DFT results

Task: estimate the rSCAN result for Bi substituting for Al (next to 3 C) in Al6C3N2 in R-3m (1 in 18).
Answer: net spin moment of the cell 0.013 μB and largest spin moment on one atom 0.002 μB

Q: What does GGA-PBEsol give for Lu substituting for Sr (site 3 of 3) in SrSiO3 in P-1 (1 in 6) (remark: doubtful: the moment doesn't fit the electron count, so bands are partly filled on this k-mesh)?
A: The net spin moment of the cell is 0.889 μB and the largest spin moment on one atom is 0.090 μB.

Task: estimate the GGA-PBEsol result for a neutral Mg vacancy defect ($\mathrm{v_{Mg}}$) in orthorhombic MgSe$_2$ in Pnnm, orthorhombic (24-atom cell) (remark: doubtful: the moment doesn't fit the electron count, so bands are partly filled on this k-mesh).
Answer: net spin moment of the cell 0.546 μB and largest spin moment on one atom 0.053 μB

Task: estimate the MS1 result for Ca replacing Ga ($\mathrm{Ca_{Ga}}$) (site 2 of 2) in monoclinic SrGa$_4$O$_7$ in C2/c, monoclinic (1 in 8).
Answer: net spin moment of the cell 1 μB and largest spin moment on one atom 0.657 μB

Q: What does rVV10 give for Cr substituting for Ti in TiS3 in P21/m (1 in 8)?
A: The net spin moment of the cell is 2 μB and the largest spin moment on one atom is 2.043 μB.

Task: estimate the r²SCAN result for Cu substituting for Ag in AgFeS2 in I-42d (1 in 16).
Answer: net spin moment of the cell 0.000 μB and largest spin moment on one atom 3.486 μB

Q: What does r²SCAN give for Fe substituting for B in BN in F-43m (1 in 27)?
A: The net spin moment of the cell is 5 μB and the largest spin moment on one atom is 3.430 μB.

Task: estimate the GGA-PBEsol result for vanadium replacing Te (site 3 of 3) in alpha-arsenic telluride in C2/m, monoclinic (1 in 18) (remark: doubtful: the moment doesn't fit the electron count, so bands are partly filled on this k-mesh).
Answer: net spin moment of the cell 1.475 μB and largest spin moment on one atom 1.964 μB

Q: What does r²SCAN give for N replacing O ($\mathrm{N_{O}}$) (6-fold site) in orthorhombic La$_2$CoO$_4$ (1 in 16) (remark: doubtful)?
A: The net spin moment of the cell is 9 μB.

Task: estimate the r²SCAN result for Sb replacing Ge ($\mathrm{Sb_{Ge}}$) in tetragonal Li$_2$MgGeS$_4$ in I$\bar{4}$, tetragonal (1 in 5).
Answer: net spin moment of the cell 1 μB and largest spin moment on one atom 0.153 μB

Task: estimate the LDA result for Ti substituting for Ru in RuAl2 in Fddd (1 in 8) (remark: doubtful).
Answer: net spin moment of the cell 0.392 μB and largest spin moment on one atom 0.180 μB

Q: What does r²SCAN give for Ni replacing Rh ($\mathrm{Ni_{Rh}}$) in rhombohedral InRhF$_6$ in R$\bar{3}$, rhombohedral (1 in 4) (remark: doubtful)?
A: The net spin moment of the cell is 3 μB.

Q: What does mBEEF give for Sb replacing Se ($\mathrm{Sb_{Se}}$) (next to 3 Cd and 1 Mg) in tetragonal MgCd$_6$ZnSe$_8$ in I$\bar{4}$m2, tetragonal (1 in 16) (remark: doubtful)?
A: The net spin moment of the cell is 1 μB and the largest spin moment on one atom is 0.250 μB.

Q: What does GGA-PBEsol give for Bi replacing Rh ($\mathrm{Bi_{Rh}}$) in rhombohedral CuRhF$_6$ in R$\bar{3}$, rhombohedral (1 in 4)?
A: The net spin moment of the cell is 7.999 μB and the largest spin moment on one atom is 0.795 μB.

Task: estimate the GGA-PBEsol result for a neutral Cs vacancy defect ($\mathrm{v_{Cs}}$) in trigonal Cs$_2$LiCrI$_6$ in P$\bar{3}$m1, trigonal (30-atom cell) (remark: doubtful: the moment doesn't fit the electron count, so bands are partly filled on this k-mesh).
Answer: net spin moment of the cell 8.25 μB and largest spin moment on one atom 2.938 μB

Q: What does r²SCAN+D3(BJ)-ATM give for Sn replacing S ($\mathrm{Sn_{S}}$) in β-CuCNS in P6$_3$mc, hexagonal (1 in 8) (remark: doubtful)?
A: The net spin moment of the cell is 0.250 μB and the largest spin moment on one atom is 0.025 μB.